Simulation summary

According to DFT-HSE06, Tl2PbHfSe4 in C2/c has a theoretical minimum direct band gap of 2.03 eV, a theoretical E_gap with SO coupling of 0.74 eV and a theoretical lowest direct energy gap with spin–orbit effects of 1.81 eV. According to GW (G0W0@r²SCAN), MgB2C2 in Cmce has a theoretical minimum direct band gap of 2.07 eV, a QP weight at the VBM of 0.77 and a QP renormalization factor Z_CBM of 0.79. At the DFT-HSE06 level, Co(SO4)2 in P1 shows a theoretical minimum direct band gap of 1.41 eV. According to r²SCAN+rVV10, Fr5Br2Cl3 in C2/m has a theoretical minimum direct band gap of 4.55 eV, a theoretical E_gap with SO coupling of 4.32 eV and a theoretical lowest direct energy gap with spin–orbit effects of 4.40 eV. According to DFT-HSE06, La7PdCl12 in P-1 has a theoretical minimum direct band gap of 0.58 eV. According to DFT-HSE06, MnInPuCl6 in P-31c has a theoretical minimum direct band gap of 3.15 eV. At the DFT-HSE06 level, K2Fe(HPO4)(H2PO4)F2 in P2_1 shows a theoretical minimum direct band gap of 4.36 eV. At the DFT-HSE06 level, K2MnSnBr6 in R-3 shows a theoretical minimum direct band gap of 3.32 eV and a theoretical E_gap with SO coupling of 3.19 eV.